First-principles data

Crystal & Symmetry & System & Theory & Remark & Result \\
\hline
tetragonal (P42/nmc) Hf0.5Zr0.5O2 with Sn on 6.25% of the cation sites & - & clamped to the polar phase's (111) plane at +2% biaxial strain, in its own lowest orientation, one quasi-random Hf15Zr15Sn2O64 cell & r²SCAN+rVV10 & the tetragonal cell is distorted, and is tetragonal only on average & mean Z* of Sn 4.38 e; mean Z* of Hf 5.22 e; mean Z* of Zr 5.33 e; mean Z* of O -2.61 e \\
WN & Pm-3m, cubic & palladium atom occupying a nitrogen lattice site (PdN), chemical potentials bounded by the elemental phases or spontaneous vacancy formation, competing compounds not considered & optB86b-vdW on r²SCAN geometries & not checked against measurements & defect formation energy of dissolved Pd, W-rich chemical potentials, bulk Pd reference 3.01 eV; defect formation energy of dissolved Pd, N-rich chemical potentials, bulk Pd reference 4.10 eV \\
F on N's site with added H near the interface of Al2O3 on GaN(0001) & - & 6.2 Å inside GaN from interface 1, Al2O3/GaN on the (0001) Ga face & HISS & one site in one model; a metastable level in HSE06; its depth differs with its charge; the same calculation in HSE06 missed its lab check & E_t − E_v (+3/+2), GaN 2.98 eV; E_t − E_v (+2/+1), GaN 0.41 eV \\
interstitial O near the interfaces of Hf0.5Zr0.5O2 over SiO2 on Si(001) & - & 1.5 Å into the amorphous SiO2 from interface 3, the second interface of SiO2 with Hf0.5Zr0.5O2, bonded to 1 O + 1 Si at charge 0, bonded to 2 Si at charge -2 & HSE & one site in one model; not converged with the cell's size; this method missed its lab check & spacing of the (q/q−1) and (q+1/q) charge transition levels, U_eff = ε(q/q−1) − ε(q+1/q), at q = -1 -1.02 eV \\
α-quartz SiO2 & - & vacancy-hydrogen pair (v_Si–H_i), ground-state structure at each charge state q & DD-r²SCAN & the supercell may bias an open shell's anisotropy; depends on the cell's size; not checked against measurements & sensitivity of the defect formation energy to biaxial tensile strain in the (001) plane, charge state +1, electron chemical potential at the VBM -73 meV/%; lowest slope of formation energy vs. tensile strain among defect orientations, uniaxial stress along [100], charge +1, Fermi level at the valence band maximum -103 meV/%; maximum strain derivative of the defect formation energy over orientations, uniaxial tension along [100], charge state +1, Fermi level at the VBM 20 meV/% \\
reaction of ScCl3 with HBr to form ScBrCl2 and HCl in the gas phase & - & - & ωB97X-D3(BJ) & - & entropy of reaction at 298 K and 1 bar 6.9 J/(mol K); ΣZPE(products) − ΣZPE(reactants) 1.0 kJ/mol \\
the reaction CHNCH* → CHNC* + H* on Pt(111) & - & - & optB88-vdW//rev-vdW-DF2 & not checked against measurements & Δ_rE for separately adsorbed species 0.31 eV \\
amorphous Ga2O3 & - & Ga atom (neighbours O at 1.86, 1.86 and 1.87 Å; H at 1.56 Å; nearest metal Ga at 2.96 Å; 1.56 Å from the defect) at an O vacancy holding one H (charge +1; as H on metal; the missing O was bonded to 3 Ga; nearest metals Ga at 1.9 Å, Ga at 2.2 Å, Ga at 2.2 Å, Ga at 3.2 Å and Ga at 3.4 Å) & LAK ΔSCF on r²SCAN geometries & not checked against measurements; a learned potential made the glass; without the cell's charged background, about 0.2 eV higher per unit of positive charge & core-electron binding energy shift ΔCEBE of Ga 2p from the Ga mean in the defect-free film 0.09 eV \\
Ru(0001), with a quarter layer of O in hcp hollows (2×2) & - & intact adsorbed NiCp2, coverage 0.99 per nm² & r²SCAN on r²SCAN+rVV10 geometries & partly dissociated, with a bond stretched by over 18% & Φ_(surface+adsorbate) 4.35 eV \\
SiGe (F-43m) with a substitutional oxygen concentration of 1.5×10²¹ cm⁻³ (6.25% of the silicon sublattice) & - & ordered alloy, periodic array of neutral dopants, at the undoped r2SCAN lattice, site symmetry mm2, no spin-orbit coupling & HSE06 on r²SCAN geometries & not checked against measurements; the host is distorted throughout the cell; another form is close in energy, and other methods may prefer it; one dopant per cell can't show mixed charge states & number of free charge carriers in the host bands per impurity atom 0.00 \\
HfO2 in the orthorhombic Pbcn structure with 6.25% Ho on the cation sublattice and 1.56% charge-compensating vacancies on the O sublattice & - & zero external stress, random alloy modelled by one Hf30Ho2O63 SQS & r²SCAN+rVV10 & not checked against measurements & energy relative to the polar o-phase (Pca2_1) 90.5 meV per formula unit \\
acetylacetone (enol) adsorbed on bare 4H-SiC(11-20) & - & molecularly adsorbed at 0.93 per nm² & HSE06-D3//r²SCAN+rVV10 & the same calculation in r2SCAN+rVV10 missed its lab check; at best metastable, as a reacted form is lower in r2SCAN+rVV10 & adsorption energy, negative when adsorption is favourable -4.04 eV \\
hydroxylated monoclinic ZrO2(001) slab with 7.5 bridging OH per square nanometre & - & etch step *Zr + *OH + HCl(g) + H2O(g) → *Zr-Cl + H2O(g) + H2O(g) (HCl turning OH into H2O, with H2O as the proton's relay), 1.07 nm² surface cell & r²SCAN+rVV10 & not checked against measurements; no saddle was found & reaction barrier relative to the initial structure of the pathway 0.00 eV \\
Si(111), with one H on each top Si atom & - & etch step (*Si)2SiI2 → the surface without it + SiI2(g) (SiI2 leaving; once the site has reacted with 1 HI), 1.15 nm² cell & r²SCAN+rVV10 & the saddle may be that of another motion & Si-Si distance at the transition state (a bond that the reaction breaks, shorter of two) 3.42 Å; Si-Si distance at the transition state (a bond that the reaction breaks, longer of two) 4.18 Å \\
RuTi & Pm-3m, cubic & vacancy-mediated migration of beryllium, substituting for Ti, as a complex with a vacant Ti site & r²SCAN & - & Bader charge on Be at the saddle point 1.27 e; m_Be at the TS 0 μ_B; saddle-point relaxation volume -6.7 Å^3; minimum Be-Ru distance at the transition state 2.62 angstrom; minimum Be-Ti distance at the transition state 2.93 angstrom \\
CoSi2(111) (bare, Si-Co-Si termination) & - & Cl atom (bonded to Mo) of intact adsorbed MoCl5, areal coverage of 0.91 per square nanometer & PBEsol ΔSCF on r²SCAN+rVV10 geometries & its lab check passed, but had no case like this; at best metastable, as a reacted form is lower; a charge-transfer final state, so the main line may lie higher & Cl 2p3/2 core-level binding energy relative to E_F (calibrated against one experimental peak) 197.36 eV \\
wet-etch step in which HF2⁻(aq) breaks the Si-Si bond of Si(OH)3-Si(GeH3)3 (cluster model of SiGe) & - & 3 additional explicit H₂O, etchant at 1 mol L⁻¹, associative reaction path & r²SCAN-D4/SMD//B3LYP-D4 & this method missed its lab check; the change with temperature is unreliable & per-bond log10 TST rate (rate in s⁻¹) for 1 M etchant at T = 80 °C 4.2 \\
the gas-phase dissociative ionization e⁻ + SbMe2(tBu) → SbMe(tBu) + CH3⁺ + 2 e⁻ & - & - & ωB97M-V//ωB97X-D3(BJ) & not checked against measurements & thermochemical threshold at 0 K 12.27 eV \\
hydroxylated monoclinic HfO2(-111) surface (2.3 terminal OH/nm², 2.3 bridging OH/nm²) & - & N atom (bonded to 2 H and C, and to Hf of the surface; donating an H bond to O) of intact adsorbed MeNH2, areal coverage of 0.76 per square nanometer & PBEsol ΔSCF on r²SCAN+rVV10 geometries & not checked against measurements & core-level N 1s binding-energy shift (relative to N bonded to 2 H and C in gaseous MeNH2) -0.45 eV \\
elementary step Al(CH3)3* → Al(CH3)2* + CH3* on IrAl(110) (Al/Ir termination) precovered with 7.8 Cl per nm² & - & surface cell area 1.02 nm² & RPBE//rev-vdW-DF2 & the layer rearranges into a higher form than its reference, and a lower one may exist; only an estimate, as no saddle converged & E_a,rev (from separately adsorbed products) 0.35 eV \\
cleavage of Si-O in Si(CH2OH)(OH)2-OSiH3 by HF in water, Si(CH2OH)(OH)2-OSiH3 being a cluster model of either a low-k film or a silane monolayer & - & 3 additional explicit H₂O, etchant at 1 mol L⁻¹, associative reaction path & B3LYP-D4/C-PCM & this method missed its lab check & Gibbs energy change at 25 °C on going from the structure at the foot of the ωB97M-V barrier to the one at its top 55.6 kJ/mol \\
V & Im-3m, cubic & boron hopping between interstitial positions & RPBE on rescaled r²SCAN geometries & the same calculation in r2SCAN missed its lab check on diffusivities; run without spin, though r2SCAN would give the crystal moments & migration barrier for 3D diffusion without ZPE correction 0.55 eV; ZPE-corrected 3D migration barrier (ZPE from r2SCAN) 0.52 eV \\
amorphous In-Ga oxide (In:Ga = 1:5) & - & O atom (neighbours Ga at 1.81 Å (which has 4 O), In at 2.18 Å (6 O), In at 2.32 Å (5 O); 3.13 Å from the defect) at an O vacancy holding one H (charge -1; as H on metal; the missing O was bonded to 1 In and 2 Ga; nearest metals Ga at 1.7 Å, In at 1.9 Å, Ga at 2.1 Å, Ga at 3.1 Å and Ga at 3.6 Å) & LAK ΔSCF on r²SCAN geometries & not checked against measurements; a learned potential made the glass; metals trap two of the electrons, and in HSE06 such forms are almost never as stable as charge +1; without the cell's charged background, about 0.2 eV higher per unit of positive charge & core-electron binding energy shift ΔCEBE of O 1s from the O mean in the defect-free film -0.94 eV \\
TaN(10-11) surface reaction Ta(CH3O)(NH3)* → Ta(CH3O)(NH2)* + H* (ε phase, N-terminated slab) & - & - & rev-vdW-DF2 & this method puts whole depositions too far uphill & Δ_rE for separately adsorbed species -1.56 eV \\
gaseous AlH3(PH3) & - & name: trihydrido(phosphine)aluminium & G0W0@ωB97X-D3(BJ)//ωB97X-D3(BJ) & - & binding energy of the occupied level numbered 1 from the HOMO, degenerate sets counted once 10.5 eV \\
Au diffusion along the Ir(111)/O-terminated α-quartz SiO2(0001) coincidence interface & - & coincidence-site match of 13:4 surface cells, θ = 13.9°, SiO2 strain -0.4%, -0.4% & r²SCAN & this method missed its lab check; an idealized interface; may depend on the cell's width & gold interstitial or interstitialcy migration barrier in the [-101] direction 1.57 eV; gold interstitial or interstitialcy migration barrier in the [1-21] direction 1.57 eV \\
O3 adsorbate on zinc-blende ZnS(110) carrying one H2S per outermost Zn, a third of them dissociated (SH + H) & - & molecularly adsorbed at 0.82 per nm² & HSE06-D3//r²SCAN+rVV10 & not checked against measurements; at best metastable, as a reacted form is lower in r2SCAN+rVV10 & adsorption energy, negative when adsorption is favourable -0.19 eV \\
isolated slab with 6 metal-atom layers built from bulk P21/c ZrO2 in the (-111) orientation & - & clean surfaces, 2 Nd substituting for Zr and 1 O vacancy per 44 Å² cell, dopants in the subsurface (second) cation layer & LDA on r²SCAN+rVV10 geometries & not checked against measurements; includes a move of the O vacancy to the surface & solution energy of Nd taking up hexagonal Nd2O3 and giving off monoclinic ZrO2 0.118 eV per Nd; change in the vacuum level difference across the slab relative to the undoped slab (surface closer to the dopants minus surface farther away) -0.17 eV \\
Ta2C & P-3m1, trigonal & V impurity, chemical potentials bounded by the elemental phases or spontaneous vacancy formation, competing compounds not considered & PBEsol on r²SCAN geometries & not checked against measurements & equilibrium activation energy for diffusion by the interstitial mechanism, relative to its most stable site (Ta-rich limit) 7.77 eV; equilibrium activation energy for diffusion by the interstitial mechanism, relative to its most stable site (C-rich limit) 8.77 eV \\
wurtzite ZnO & P63mc & Cu on Zn's site next to Li on Zn's site, charge -1, spin 1/2, about Cs symmetry, nucleus: O with 1 Cu at 1.86 Å, 2 Zn at 1.94 Å and 1 Li at 2.03 Å, 1.86 Å from the atom with the most spin & r²SCAN on HSE06 geometries & in a test radical the isotropic part was over 25% off the all-electron value & isotropic hyperfine interaction with the oxygen-17 nucleus -39.3 MHz; A_dip(¹⁷O) (A∥ = A_iso + 2A_dip) -25.9 MHz \\
ZnEt2 adsorbed on GaN(10-10), with one NH2 on each top Ga and one H on each top N & - & molecularly adsorbed at 1.01 per nm² & ωB97M-V//r²SCAN+rVV10 & not checked against measurements & adsorption energy, negative when adsorption is favourable -0.88 eV \\
amorphous In-Zn oxide (In:Zn = 1:2) & - & O atom (bonded to 4 Zn at 1.98 to 2.02 Å), defect-free, quenched sample 5 & HSE06 on r²SCAN geometries & such values missed their lab check; a learned potential made the glass & NQCC C_Q for ¹⁷O -2.57 MHz \\